DFT results

Compound	Space group	Functional	Modulus of rigidity (G) [GPa]	Young's modulus E [GPa]	ν	Theoretical density [g/cm^3]	Incompressibility K [GPa]	Universal anisotropy factor AU
C₂₃H₃₂O₆	P1	r2SCAN+rVV10	5.7	15.3	0.35	1.40	14.0	4.3
MoGaInO₆	P4₂nm	r2SCAN meta-GGA	82.7	218	0.32	6.16	200	1.4
RuScLaGe₂	I4̄m2	r2SCAN meta-GGA	48.1	125	0.30	7.02	106	0.86
ZrInBa₂S₅	Cmc2₁	r2SCAN+rVV10	26.1	66.0	0.26	4.63	45.6	0.40